First-principles data

GeSi2N4 (space group P21/m) was studied in WC (remark: doubtful: it includes the strain energy of another functional's geometry), where its formation energy equals -0.80 eV/atom.

Within DFT-LDA, Sn3Ge3N8 (space group P-6) (remark: doubtful: it includes the strain energy of another functional's geometry) is found to have a formation energy of -0.16 eV/atom.

Sr2HfRuO6 (space group I4/m) was studied in rSCAN (remark: doubtful: it includes the strain energy of another functional's geometry), where its formation energy equals -2.92 eV/atom.

LuLa (space group P-6m2) was studied in DFT (PBEsol), where its formation energy equals 0.08 eV/atom.

Within vdW-DF-cx, Mg2Zn2SnSiO8 (space group Imm2) is found to have a formation energy of -2.22 eV/atom.

YAg2Au2In (space group Imm2) was studied in DFT (PBEsol) (remark: doubtful: it includes the strain energy of another functional's geometry), where its formation energy equals -0.39 eV/atom.

CsRbSnBr2Cl4 (space group I-4m2) was studied in DFT (PBE), where its formation energy equals -1.48 eV/atom.

Within DFT-LDA, Mg3Cd3SeTe5 (space group Cm) is found to have a formation energy of -0.62 eV/atom.